Computed values

NiMo9Si6 in C2, monoclinic, neutral vacancy on the Si sublattice (next to 9 Mo and 1 Ni), supercell of 32 atoms by LDA => density of states within about 0.4 eV of the Fermi level 0.646 states/eV per atom
Cu3Mg3Ca in P6_3/m, hexagonal by PBEsol => density of states within about 0.4 eV of the Fermi level 0.374 states/eV per atom
Sr10Si10O in C2/m, monoclinic, Ba-on-Sr substitution (14-fold site), sublattice concentration 1/20 by HISS+SOC => density of states within about 0.4 eV of the Fermi level 0.217 states/eV per atom
VNaRb2F6 in Fm-3m, cubic, neutral vacancy on the F sublattice, supercell of 30 atoms by AM05 => density of states within about 0.4 eV of the Fermi level 0.428 states/eV per atom, spin polarisation near the Fermi level 100 %, net spin moment of the cell 7 μB, largest spin moment on one atom 2.288 μB
Zr2S3 in P-31c, trigonal, Ta-on-Zr substitution (site 2 of 3), sublattice concentration 1/16 by HSE06 => density of states within about 0.4 eV of the Fermi level 0.338 states/eV per atom
Si5C in Cm, monoclinic, Al-on-Si substitution (site 3 of 10), sublattice concentration 1/30 by GFN1-xTB (tight binding) => density of states within about 0.4 eV of the Fermi level 0.107 states/eV per atom
Pt5S3Se6Te in P3m1, neutral Li interstitial, 45-atom cell by HSE06+D3(BJ) => density of states within about 0.4 eV of the Fermi level 0.227 states/eV per atom
La8As2PNS3 in C2/m, monoclinic by GAM => density of states within about 0.4 eV of the Fermi level 1.131 states/eV per atom, energy of mixing from La8P3NS3 and La8As3NS3 in the R-3m structure 2.844 meV/atom